1. HfF4(100) facet, ligand transfer F* + AlCl3 → Cl* + AlFCl2, which hands Cl to a top Hf atom (originally bonded to 6 F), cell area 1.52 nm²: r2SCAN+rVV10 (remark: this method missed its lab check on barriers; a more strongly bound state lies off this path) effective barrier including desorption, defined as the largest rise from any state to a later state 2.04 eV
2. H-saturated Ge(100)-2×1 (two H per dimer, one on each Ge), band of the N-C stretch of CH3 bonded to N (mixed with the C-C stretch of CH3 bonded to C; the lower in wavenumber of 2 such; 3 modes per cell) at the reacting site after the step Ge-H* + Hf(NEtMe)4 → Ge-Hf(NEtMe)3* + HNEtMe, simulation cell of 1.3 nm²: r2SCAN+rVV10 (remark: the product may have lower forms) lowest harmonic normal-mode frequency within the band 992 cm-1, ω_harm (highest mode of the band) 1031 cm-1, harmonic vibrational wavenumber for light polarised along the surface normal 994 cm-1, harmonic IR band position for light polarized parallel to the surface 1019 cm-1
3. carbon in Fd-3m, No. 227, substitutional platinum dopant, charge +1, spin 1/2, about C3v symmetry, nucleus: C with 4 C at 1.50 to 1.56 Å and 1 Pt at 2.52 Å, 1.5 Å from the atom with the most spin, mean of 3 alike: r2SCAN on HSE06 geometries (remark: in a test radical the isotropic part was over 25% off the all-electron value) isotropic HFCC for ¹³C -18.5 MHz, dipolar part of the ¹³C hyperfine interaction, (A∥ − A_iso)/2 1.00 MHz
4. SiCl3 adsorbed on the Si/Ti-terminated Ti5Si3(0001) surface: optB88-vdW//rev-vdW-DF2 (remark: the same calculation in rev-vdW-DF2 missed its lab check; the program warned about an electronic state) formation energy E_f with respect to gaseous HCl, SiH4 and H2 -5.15 eV
5. wurtzite beryllium oxide in P63mc, No. 186, fluorine substitutional on oxygen paired with a fluorine substitutional on oxygen, most stable configuration of each charge state: r2SCAN (remark: the pair may not be bound; not checked against measurements) relaxation volume of the defect with charge +2, electron chemical potential at the VBM 5.3 Å3, charge-state +2 relaxation volume, Fermi level pinned to the conduction band edge 21.1 Å3, slope of defect formation energy vs. (001) biaxial tensile strain, charge state +2, Fermi level at VBM -7 meV/%, strain derivative of the defect formation energy for uniaxial stress along [100] (tensile strain positive), charge state +2, EF at the VBM, minimum over defect orientations -4 meV/%, max ∂E_form/∂ε for [100] uniaxial stress, tension positive, maximum taken over orientations, charge state q = +2, εF = VBM 0 meV/%
6. non-crystalline In-Zn oxide of metal composition In:Zn = 1:3, In atom (bonded to 5 O; 2.95 Å from the defect) at an O vacancy holding two H (charge +2; as one H on metal and a hydroxyl; the missing O was bonded to 3 In and 1 Zn; nearest metals Zn at 1.7 Å, In at 2.0 Å, In at 2.6 Å, In at 3.0 Å and In at 3.6 Å): r2SCAN (remark: such values missed their lab check, which had only other elements; a learned potential made the glass) ¹¹⁵In quadrupolar coupling constant C_Q -282 MHz, EFG asymmetry parameter η 0.61
7. silicon, substitutional platinum dopant paired with an interstitial carbon atom, total spin moment of 1 μB in the +1 charge state and 0 μB in the 0 charge state, with a metastable structure in the 0 charge state: HISS (remark: the same atoms are lower as another defect; a lower electronic state was found; such barriers missed their lab check, and real ones can be far lower) Marcus-theory energy barrier to electron capture, initial charge +1 0.97 eV, classical thermal barrier for hole capture from the 1D configuration-coordinate model, starting charge state 0 0.60 eV, Marcus hole-capture barrier, q = 0 0.56 eV
8. magnesium fluoride in P42/mnm, No. 136, rutile-type, tension parallel to [001] (other stress components fully relaxed): RPBE (remark: not checked against measurements; in r2SCAN an instability sets in before the peak) nominal tensile strain at the stress maximum 30 %
9. gas-phase silylation reaction InF3 + Si2Cl6 → In(SiCl3)F2 + SiCl3F: ωB97X-D3(BJ) In–F interatomic distance for the bond that reacts in the first reactant 1.92 angstrom, Mayer bond order of the reacting In-F bond in the first reactant 0.91, Hirshfeld atomic charge on indium in reactant 1 0.99 e, Si-Si bond length (reacting bond, second reactant) 2.31 angstrom, bond order (Mayer) of the second reactant's Si-Si bond involved in the reaction 0.90, Si Hirshfeld charge (reaction site, second reactant) 0.24 e
10. magnesium oxide, nitrogen substitutional on oxygen paired with the magnesium vacancy, charge 0, spin 1/2, about Cs symmetry, nucleus: O with 5 Mg at 1.99 to 2.06 Å, 2.99 Å from the atom with the most spin: r2SCAN on HSE06 geometries (remark: this charge is never the stable one; in a test radical the isotropic part was over 25% off the all-electron value) isotropic ¹⁷O hyperfine constant A_iso -10.4 MHz, ¹⁷O dipolar hyperfine coupling T (A∥ = a_iso + 2T) -4.90 MHz
11. hydroxylated α-cristobalite SiO2(101) (single silanols, 4.9 OH/nm²), band of the Si-O stretch of OH bonded to Hf and Si (one mode per cell) at the reacting site before the step O-HfI3* + H2O → O-HfI2(OH)* + HI (earlier: HfI4 binds at O-H and loses I as HI), simulation cell of 1.6 nm²: PBEsol (remark: not checked against measurements; less sure, as it couples to atoms that were held; rough, from few k-points) infrared band strength per cell, summed over the two in-plane axes 440 km/mol
12. Pca2₁ HfO2 with 6.25% In on cation sites, compensated by vacancies on 1.56% of O sites, (111) epitaxial film, biaxial strain of 0%, alloy modelled by one Hf30In2O63 SQS, spatially uniform switching by oxygen transit through the metal planes, via Pbcm: HSE06 on r2SCAN+rVV10 geometries calculated bandgap (at the transition state) 4.97 eV
13. H adatom on clean anatase-TiO2(101), single-adatom limit: r2SCAN+rVV10 (remark: not checked against measurements) adatom adsorption energy E_ads (gas-phase atom as zero, negative if bound) -2.286 eV
14. hydroxylated α-Al2O3(0001) surface bearing 5.1 terminal OH and 5.1 bridging OH per nm², reaction O-H* + GaMe3 → O-GaMe2* + CH4 (first ligand exchange), simulation cell of area 1.37 nm²: r2SCAN+rVV10 TS bond length of the new H-C bond 1.44 angstrom, TS bond length of the new Ga-O bond 2.07 angstrom, saddle-point distance R(O···H) of the bond broken in the reaction 1.26 angstrom, saddle-point distance R(Ga···C) of the bond broken in the reaction 2.14 angstrom, lower bound on the imaginary barrier frequency ω‡ 1219 cm-1
15. amorphous In-Ga-Zn-O (In:Ga:Zn = 2:3:1), O atom (bonded to 1 In and 2 Ga; 2.74 Å from the defect) at an O vacancy with one H 2.1 Å away (charge -1; as H on metal; the missing O was bonded to 1 In and 2 Ga; the metals nearest to the vacant site are Ga at 1.6 Å, Ga at 1.6 Å, In at 2.3 Å, Ga at 3.5 Å and Ga at 3.8 Å): LAK on r2SCAN geometries (remark: such values missed their lab check; a learned potential made the glass; metals trap two of the electrons, and in HSE06 such forms are almost never as stable as charge +1) C_Q (e²qQ/h) of ¹⁷O 3.81 MHz
16. β-Si3N4(0001) with 6.0 NH2 and 6.0 NH per nm², etch step (*N)2(*NH)Si(CH3) + HCl(g) → (*N)2(*NH)SiCl + CH4(g) (HCl replacing CH3), 1.50 nm² cell: HSE06-D3(BJ)//r2SCAN+rVV10 (remark: r2SCAN+rVV10 missed its lab check on barriers; a higher saddle may lie on the way; a proton is already shared or passed in the adsorbed state; the saddle may be that of another motion) activation energy from the adsorbed state 2.08 eV, overall reaction barrier, taken as the greatest climb from any state to a later one on the energy profile including desorption 2.08 eV
17. non-crystalline In-Zn oxide of metal composition In:Zn = 5:1, In atom (with a share of the trapped electrons; neighbours O at 2.14, 2.18, 2.26 and 2.28 Å; nearest metal In at 2.90 Å; 1.95 Å from the defect) at an O vacancy (charge 0; the missing O was bonded to 4 In; nearest metals In at 1.9 Å, In at 1.9 Å, In at 2.3 Å, In at 2.4 Å and In at 3.8 Å): HSE06 ΔSCF on r2SCAN geometries (remark: not checked against measurements; a learned potential made the glass; it may ionize in a larger cell) In 3d chemical shift in binding energy, referenced to the average of all In sites in the defect-free film -0.16 eV
18. gas-phase reaction Mo(CO)5(PH3) → Mo(CO)5 + PH3: a collision-limit estimate on ωB97M-V//PBE0-D3(BJ) (remark: not checked against measurements) log10 of the upper-bound first-order rate constant (s⁻¹) in the high-pressure limit at 200 °C 2.4, log10 of the upper-bound first-order rate constant (s⁻¹) in the high-pressure limit at 300 °C 5.0, log10 of the upper-bound first-order rate constant (s⁻¹) in the high-pressure limit at 400 °C 6.9
19. InAlP2 in P-4m2, Li on In's site: r2SCAN number of singly occupied orbitals in the -1 charge state 1, number of singly occupied orbitals in the -2 charge state 0.0
20. monoclinic hafnium oxide in P21/c, No. 14, tantalum substitutional on hafnium paired with an interstitial hydrogen atom, total magnetic moment 0 μB for q = 0 and 1 μB for q = -1: HSE06 configuration coordinate displacement ΔQ for the 0/-1 transition 1.79 amu^½ Å, maximum atomic displacement between charge states 0 and -1 0.16 angstrom
21. non-crystalline In-Zn oxide of metal composition In:Zn = 2:1, Zn atom (neighbours O at 1.92, 1.96 and 2.01 Å; nearest metal In at 2.73 Å; 1.93 Å from the defect) at an O vacancy with one H 2.6 Å away (charge 0; as H on metal; the missing O was bonded to 3 In and 1 Zn; the metals nearest to the vacant site are In at 1.8 Å, Zn at 1.9 Å, In at 2.2 Å, In at 2.7 Å and In at 3.4 Å): HSE06 on r2SCAN geometries (remark: a learned potential made the glass; the structure isn't a minimum in HSE06; it may ionize in a larger cell; this form is never the stable one in HSE06) s contribution to the local spin moment in the PAW sphere 0.034 electrons, l = 1 projected spin population in the atom's PAW augmentation sphere 0.046 electrons, d-projected spin population within the atomic PAW sphere 0.018 electrons
22. gallium phosphide, magnesium substitutional on gallium paired with a tellurium substitutional on phosphorus, charge 0, atom: Te with 3 Ga at 2.61 Å and 1 Mg at 2.72 Å, part of the defect: r2SCAN ground-state partial charge on tellurium from Bader analysis -0.67 e
23. La2O3(0001) (hexagonal phase, clean surface), C atom (bonded to 3 H and Si; one of 3 alike) of intact adsorbed SiMe3(NMe2), adsorbed at an areal density of 0.83/nm²: PBEsol ΔSCF on r2SCAN+rVV10 geometries (remark: not checked against measurements; a little less sure, as it converged slowly) C 1s binding energy shift vs. C bound to 3 H and Si in gas-phase DMATMS -0.79 eV
24. ScPtGa in Pnma, (111) top surface, current in that plane and perpendicular to [1-10], single crystal with fully diffuse surfaces: r2SCAN + a Boltzmann size-effect model (remark: not checked against measurements; its bulk resistivity comes from a calculation that missed its lab check) thin-film resistivity at 295 K and 5 nm thickness 62.9 μΩ-cm, thin-film resistivity at 295 K and 10 nm thickness 50.5 μΩ-cm, thin-film resistivity at 295 K and 20 nm thickness 44.3 μΩ-cm
25. IGZO in P2/m, No. 10, tin substitutional on indium paired with the zinc vacancy, cation-ordered structure, In site coordinated by 6 O, average distance 2.19 Å, total magnetic moment 1 μB for q = 0 and 0 μB for q = -1: r2SCAN (remark: one charge is never the lowest (negative U); such energies were too low in their lab check) vertical emission energy for radiative electron capture at charge state 0 1.15 eV, vertical photoionisation energy for hole release from charge state 0 0.64 eV
26. decomposition of adsorbed CCH2CH2CCCHCHC to adsorbed CCH2CH2C and adsorbed CCHCHC on Ir(111) with 3.9 preadsorbed N atoms per nm², A = 1.03 nm²: optB88-vdW//rev-vdW-DF2 (remark: not checked against measurements) ΔE_rxn (species adsorbed separately) 0.28 eV
27. Al-substituted perovskite SrHfO3 (1 Al_Hf + 1 H_i per 8 f.u.), lowest-energy config. found, stress = 0, SG P1, pseudocubic a ≤ b ≤ c: r2SCAN+rVV10 (remark: this method missed its lab check) fraction of the a-axis ionic permittivity due to the soft mode 0.07
28. RuTi in Pm-3m, No. 221, vacancy-mediated indium diffusion, at a Ru lattice site with a paired Ru vacancy, rich limits bounded by the pure elements or by spontaneously forming vacancies, no competing compounds included: PBEsol on r2SCAN geometries (remark: the same calculation in r2SCAN missed its lab check; a structure wasn't relaxed in its final electronic state; an upper bound; diffusion in real samples may be far faster) Ea for diffusion, equilibrium cv, Ru-rich 6.72 eV, Ea for diffusion, equilibrium cv, Ti-rich 5.21 eV
29. HN(CH3)2* → N(CH3)2* + H* on Co/Si-terminated CoSi2(110): harmonic transition-state theory on r2SCAN+rVV10//rev-vdW-DF2 (remark: the same calculation in rev-vdW-DF2 missed its lab check on barriers) log10 of the forward rate constant in s⁻¹ at 200 °C 3.4, log10 of the forward rate constant in s⁻¹ at 300 °C 5.1, log10 of the forward rate constant in s⁻¹ at 400 °C 6.3, log10 of the reverse reaction rate per site in s⁻¹ at unit coverages and 300 °C 0.6, log10 of the reactive sticking coefficient at 300 °C -1.0
30. reaction Sc(MeCp)3* → Sc(cyclo[C(CH2)CHCHCHCH])(MeCp)2* + H* on Al/Sc-terminated Al3Sc(111) precovered with 2.0 (MeCp) per nm², A = 2.03 nm²: harmonic transition-state theory on rev-vdW-DF2 (remark: this method missed its lab check on clean surfaces' barriers; the surface itself rearranges; may be too fast, as any rise to the separated fragments isn't counted) log10 of the forward rate constant in s⁻¹ at 200 °C 4.5, log10 of the forward rate constant in s⁻¹ at 300 °C 6.0, log10 of the forward rate constant in s⁻¹ at 400 °C 7.1
31. amorphous In-Ga-Zn-O (In:Ga:Zn = 2:1:3), In atom (bonded to 6 O; 3.61 Å from the defect) at an O vacancy (charge +2; the missing O was bonded to 1 In, 1 Ga and 2 Zn; nearest metals Zn at 2.2 Å, Ga at 2.3 Å, Zn at 2.4 Å, In at 2.6 Å and Zn at 3.4 Å): r2SCAN (remark: not checked against measurements; a learned potential made the glass; without the cell's charged background, about 0.2 eV higher per unit of positive charge; with the core hole its sign may differ) In 1s binding energy shift in the initial-state approximation, relative to the In mean in the pristine film 0.63 eV, initial-state In 1s core-level binding energy shift relative to the same atom in the defect-free structure 0.53 eV
32. reaction Ru(CH2CHCHCH2)(PhEt)* → Ru(PhEt)* + CH2CHCHCH2* on Ru(0001) precovered with 1.3 PhEt per nm², 1.59 nm² cell, PhEt: ethylbenzene: rev-vdW-DF2 (remark: this method missed its lab check on clean surfaces' barriers; an adsorbate's ring lies on the surface, and has nearly left its metal; the barrier may be far too high, as the path may not begin at the reactant's lowest pose; DFT didn't follow the whole path) forward barrier Ea,fwd, referenced to the adsorbed reactant 0.54 eV